DFT results

Calculations on the reaction O-Mn(C5H5)* + N2H4 → O-Mn(NHNH2)* + CpH (co-reactant's ligand exchange; following O-H* + MnCp2 → O-Mn(C5H5)* + CpH; the grafted Mn is bonded to one O and one OH of the surface) on α-cristobalite SiO2(101) surface with a single-silanol density of 4.9 nm⁻² (1.63 nm² supercell) with transition-state theory on ωB97M-V//r2SCAN+rVV10 (remark: r2SCAN+rVV10 missed its lab check on barriers; the products lie above the transition state; the reference surface isn't in its lowest form) yield a log10 of the rate constant in s⁻¹ from the adsorbed state at 400 °C of 3.2.
Calculations on the etch step (*GeH)(*Si)2Si(OH) + H2O(g) + H2O(g) → (*GeH)(*Si)Si(OH)2 + *SiH + H2O(g) (H2O breaking the Si-Si back bond, with a second H2O as the proton's relay) on H-covered Si0.5Ge0.5(100) surface (2×1, 1 H on each dimer atom) (Si site with initial bond lengths Si–O 1.66 Å, Si–Si 2.35 and 2.36 Å, Si–Ge 2.47 Å, cleavage of the 2.36 Å bond, 1.22 nm² surface cell) with transition-state theory on HSE06-D3(BJ)//r2SCAN+rVV10 (remark: r2SCAN+rVV10 missed its lab check on barriers; one random arrangement of the alloy) yield a log10 of the rate constant in s⁻¹ for reaction from the adsorbed state at 25 °C of -14.4, a log10 of the rate constant in s⁻¹ for reaction from the adsorbed state at 250 °C of -3.6 and a log10 of the rate constant in s⁻¹ for reaction from the adsorbed state at 600 °C of 2.1.
With transition-state theory on rev-vdW-DF2//r2SCAN+rVV10, we obtain for the etch step (*N)2(*NH)Si(OH) + HF(g) + NH3(g) → (*N)2SiF(OH)···*NH2 + NH3(g) (HF adding across the Si-N back bond (to *NH), with NH3 as the proton's relay) on β-Si3N4(0001) with 6.0 OH and 6.0 NH per nm² (1.50 nm² cell) (remark: r2SCAN+rVV10 missed its lab check on barriers; a higher saddle may lie on the way; a lower path may exist; a proton is already shared or passed in the adsorbed state; the products lie above the transition state; the saddle covers only a later part of the step; the surface is metastable, as it has a lower form) a log10 of the rate constant in s⁻¹ for reaction from the adsorbed state at 25 °C of -13.7, a log10 of the rate constant in s⁻¹ for reaction from the adsorbed state at 250 °C of -2.2 and a log10 of the rate constant in s⁻¹ for reaction from the adsorbed state at 600 °C of 3.9.
With transition-state theory on r2SCAN+rVV10, we obtain for the reaction O-H* + O-In(OH)2* → (O)2In(OH)* + H2O (condensation; following O-H* + InMe3 → O-InMe2* + CH4 and then O-InMe2* + H2O → O-InMe(OH)* + CH4 and then O-InMe(OH)* + H2O → O-In(OH)2* + CH4; the grafted In is bonded to one O and two OH of the surface) on hydroxylated α-Al2O3(0001) surface bearing 15.3 bridging OH per nm² (cell area 1.37 nm²) (remark: not checked against measurements; the products lie above the transition state) a barrier-crossing rate constant at 100 °C expressed as log10(k/s⁻¹) of 3.9, a barrier-crossing rate constant at 200 °C expressed as log10(k/s⁻¹) of 5.7, a barrier-crossing rate constant at 300 °C expressed as log10(k/s⁻¹) of 7.0 and a barrier-crossing rate constant at 400 °C expressed as log10(k/s⁻¹) of 7.8.
Calculations on the etch step (*Ge)GeH3 + *Ge-H → *Ge + *Ge + GeH4(g) (GeH4 leaving, with a neighbour's H; once the site has reacted with 2 H2) on H-terminated Ge(100)-(2×1) (one H per dimer atom) (cell area 1.28 nm²) with transition-state theory on HSE06-D3(BJ)//r2SCAN+rVV10 (remark: r2SCAN+rVV10 missed its lab check on barriers) yield a lg(k/s⁻¹) for surmounting the energy barrier at 25 °C of -12.0, a lg(k/s⁻¹) for surmounting the energy barrier at 250 °C of -0.9 and a lg(k/s⁻¹) for surmounting the energy barrier at 600 °C of 5.0.
Calculations on the ligand transfer F* + Al(CH3)3 → CH3* + AlF(CH3)2, which hands CH3 to a top In atom (originally bonded to 3 O and 3 F; already with 2 CH3 in place of as many F; already 2.7 Å from its original site) on F-terminated bixbyite In2O3(111) (3.4 F nm⁻²) (1.78 nm² supercell) with transition-state theory on RPBE//r2SCAN+rVV10 (remark: r2SCAN+rVV10 missed its lab check on barriers; a higher saddle may lie on the way; the reagent may bind far more strongly at the surface's O) yield a log10 of the rate constant (s⁻¹) from the adsorbed state at 150 °C of 9.7, a log10 of the rate constant (s⁻¹) from the adsorbed state at 250 °C of 10.3 and a log10 of the rate constant (s⁻¹) from the adsorbed state at 350 °C of 10.7.
With transition-state theory on HSE06-D3(BJ)//r2SCAN+rVV10 with a ωB97M-V cluster correction, we obtain for the etch step (*Si)SiF3 + Cl(g) → *Si• + SiClF3(g) (Cl• breaking the last Si-Si back bond; once the site has reacted with 2 F2) on Si(100)-(2×1):F with one F on each dimer atom (1.18 nm² supercell) (remark: r2SCAN+rVV10 missed its lab check on barriers; a barrierless path may exist; its electronic state is in doubt; semilocal DFT tends to lower or remove radicals' barriers) a log10 of the rate constant (s⁻¹) from the adsorbed state at 25 °C of 4.9.
Calculations on the reaction O-H* + GeCl4 → O-GeCl3* + HCl (first ligand exchange) on hydroxylated m-HfO2(-111) with 2.3 terminal and 2.3 bridging OH per nm² (cell area 1.31 nm²) with transition-state theory on r2SCAN+rVV10 (remark: this method missed its lab check on barriers; other bonds change too; the products lie above the transition state; the saddle may be that of another motion) yield a lg(k/s⁻¹) from an intermediate at 100 °C of -0.1, a lg(k/s⁻¹) from an intermediate at 200 °C of 2.8, a lg(k/s⁻¹) from an intermediate at 300 °C of 4.7 and a lg(k/s⁻¹) from an intermediate at 400 °C of 6.0.